Calculated properties

Hf5IrGa2 (space group I4/mmm, tetragonal) by DFT-LDA -> electronic density of states near the Fermi level (within about 0.2 eV) 0.803 states/eV per atom